First-principles data

α-cristobalite SiO2(101) with 4.9 single silanols per nm², band of the Si-O stretch of OH bonded to Hf and Si (one mode per cell) at the reacting site after the step O-HfCl3* + tBuOH → O-HfCl2(OtBu)* + HCl (earlier: HfCl4 binds at O-H and loses Cl as HCl), 1.6 nm² cell by PBEsol (remark: the product may have lower forms) -> mean length of the stretching bonds 1.682 Å
wurtzite AlN [P63mc], Mn on Al's site, net spin 4 μB at charge 0 and 5 μB at charge -1 by r2SCAN (remark: from an extrapolated curve; such barriers missed their lab check, and real ones can be far lower) -> classical capture barrier from the configuration-coordinate curves (hole capture at charge -1) 0.63 eV
Ga-Zn-O in the amorphous phase (Ga:Zn at. ratio 1:2), Ga atom (bonded to 4 O; 3.41 Å from the defect) at an O vacancy holding one H (charge +1; as H on metal; the missing O was bonded to 1 Ga and 2 Zn; nearest metals Ga at 1.8 Å, Zn at 1.9 Å, Zn at 2.6 Å, Zn at 3.4 Å and Ga at 3.4 Å) by LAK on r2SCAN geometries (remark: such values missed their lab check; a learned potential made the glass) -> quadrupole coupling C_Q of ⁷¹Ga -18.3 MHz
complex of O with a Si dangling bond (three Si neighbors) in the vicinity of the Si(001)/Si$_{2}$N$_{2}$O interface, 1.0 Å from interface 2 on the Si side by HISS (remark: one site in one model; the site was built around H, so may be tight; a lower structure may be missing; the passivant also bonds to other atoms; not checked against measurements) -> binding energy (positive if bound) relative to a free O atom (charge -1 before and after) 6.87 eV, binding energy (positive if bound) relative to a free O atom (Fermi level at the VBM of Si) 5.52 eV, binding energy (positive if bound) relative to a free O atom (Fermi level at mid-gap of Si) 6.31 eV, binding energy (positive if bound) relative to a free O atom (Fermi level at the CBM of Si) 6.87 eV
Si-rich hydrogenated amorphous silicon nitride (a-SiN:H, 13 at.% H, Si$_{52}$N$_{56}$H$_{16}$ supercell), reaction Si-H + NH3 → Si-NH2 + H2 of one molecule with one Si-H bond, at one Si–H bond of length 1.49 Å chosen for a low saddle-point energy, with nearest neighbours 2 H and 2 N for the attacked atom and 1 Si for the leaving atom by PBE0-D3(BJ) on r2SCAN+rVV10 geometries (remark: the same calculation in r2SCAN+rVV10 missed its lab check on reaction energies; the glass is a bond-switching model) -> reaction energy (from the free gas and the empty glass, with the by-product removed to the gas, negative if favourable) -0.69 eV
[TiF$_{5}$(H$_{2}$O)]⁻ + e⁻ ⇌ [TiF$_{5}$(H$_{2}$O)]²⁻ (aq) by r2SCAN-D4/SMD//B3LYP-D4 with 12 explicit outer waters (remark: the method's mean absolute error on like measurements is 0.30 V) -> standard reduction potential vs SHE -1.10 V
β-gallium(III) oxide [C2/m], complex of a zirconium-on-gallium substitution and an oxygen vacancy, Ga site with 6 O at avg. 2.00 Å and O site with 4 Ga at avg. 2.01 Å, spin moment 1 μB for charge +2 and 0 μB for charge +1, metastable state at charges +2 and +1 by r2SCAN (remark: one charge is never the lowest (negative U); the pair isn't bound at some charges; such values missed their lab check) -> relaxation energy (charge +2, from the geometry of charge +1) 1.11 eV, Huang Rhys factor (charge +2, from the geometry of charge +1) 39, effective phonon energy (charge +2, along the +2/+1 configuration coordinate) 23 meV, relaxation energy (charge +1, from the geometry of charge +2) 1.10 eV, Huang Rhys factor (charge +1, from the geometry of charge +2) 34, effective phonon energy (charge +1, along the +2/+1 configuration coordinate) 26 meV
amorphous HfO2 on amorphous SiO2, O atom (bonded to 4 Hf at 2.06 to 2.44 Å; 4.1 Å from the defect's centre; 2.8 Å into the amorphous HfO2 from the interface) at interstitial O (charge -2; 0.3 Å into the amorphous SiO2 from the interface) in a stack by HSE06 ΔSCF (remark: atoms' shifts narrowly missed their lab check; one small model of the interface; includes a wider rearrangement of the stack; atoms move off their sites) -> core-level O 1s binding-energy shift (relative to the same atom without the defect) 0.07 eV
clean Ge(001)-2×1, reaction GeH3SiH3(g) → GeH2SiH3* + H* (dissociative adsorption) at the two atoms of one dimer (bare Ge and bare Ge), 2.56 nm² cell by r2SCAN+rVV10 -> zero-point correction to the activation barrier (from the adsorbed state) -0.04 eV, zero-point correction to the transition-state energy (relative to the separated reactants) -0.03 eV, zero-point correction to the adsorption energy before reaction 0.01 eV, zero-point correction to the reaction energy (from the separated reactants to the product) 0.02 eV
orthorhombic titanium disilicide [Cmcm], beryllium-on-titanium substitution by r2SCAN (remark: not checked against measurements) -> solution energy (against bulk Be and bulk Ti) 4.04 eV
amorphous multicomponent oxide with In, Ga and Zn cations in a mole ratio of 2:1:3, O atom (bonded to 2 In and 2 Zn; 2.86 Å from the defect) at an O vacancy (charge +2; the missing O was bonded to 2 In and 1 Zn; nearest metals Zn at 2.4 Å, Zn at 2.6 Å, In at 2.7 Å, In at 3.0 Å and In at 3.1 Å) by HSE06 on r2SCAN geometries (remark: such values missed their lab check; a learned potential made the glass) -> quadrupole coupling C_Q of ¹⁷O 3.60 MHz
an O vacancy with added NH near the interface of orthorhombic Hf0.5Zr0.5O2(100) on amorphous SiO2, 0.3 Å into the orthorhombic Hf0.5Zr0.5O2 from interface 1 by HISS (remark: one site in one model; a nearby site is lower; a lower state of another sort isn't counted; includes a wider rearrangement of the stack; its depth differs with its charge; not checked against measurements) -> binding energy (positive if bound) relative to a free NH radical (charge +2 before and after) 1.74 eV
In-Zn-O in the amorphous phase (In:Zn at. ratio 1:1), In atom (bonded to 5 O; 2.56 Å from the defect) at interstitial H (charge +1; as a hydroxyl; nearest metals Zn at 2.5 Å, Zn at 2.5 Å, In at 2.6 Å, Zn at 2.9 Å and Zn at 2.9 Å) by r2SCAN (remark: such values missed their lab check, which had only other elements; a learned potential made the glass; the sign means little, as η is near 1) -> quadrupole coupling C_Q of ¹¹⁵In -238 MHz, field-gradient asymmetry η 0.92
monoclinic hafnia, complex of a carbon-on-oxygen substitution and a tin-on-hafnium substitution, on O bonded to 3 Hf at 2.08 Å on average, magnetization 1 μB per cell at charge +1 and 2 μB per cell at charge 0 by DD-r2SCAN (remark: one charge is never the lowest (negative U); the spin is unsure; other motions may carry the capture; one vibration describes it poorly; the host also self-traps holes; from an extrapolated curve; such barriers missed their lab check, and real ones can be far lower) -> Marcus capture barrier (hole capture at charge 0) 0.00 eV
rhombohedral bismuth(III) telluride [R$\bar{3}$m], sodium at an interstitial site by DD-RSH-CAM (remark: a lower state may be missing; this method missed its lab check) -> highest stable charge 1 e, lowest stable charge 0.00 e
tetragonal ordered Ga$_{0.5}$Al$_{0.5}$Sb [P$\bar{4}$m2], oxygen at an interstitial site, ordered alloy, at the chemical-potential limit that minimizes the defect formation energy, μ_O = -5.29 eV referenced to the element by r2SCAN+rVV10 with HSE06 band edges (remark: a lower state may be missing; not checked against measurements) -> formation energy with Fermi level at valence band top (charge +2) 3.85 eV, formation energy with Fermi level at valence band top (charge 0) 3.23 eV, formation energy with Fermi level at valence band top (charge -1) 4.42 eV, formation energy with Fermi level at valence band top (charge -2) 4.72 eV, formation energy with Fermi level in mid gap 3.23 eV